DFT results

| Crystal | Symmetry | Method | Γ-point frequency of the computational cell's topmost phonon branch [cm⁻¹] | E_mix (ref. LiNbO₃ and NaNbO₃, both R3̄) [meV per atom] |
|---|---|---|---|---|
| NaLiNb₂O₆ | R3 | PBEsol | 781.2 | 8.952 |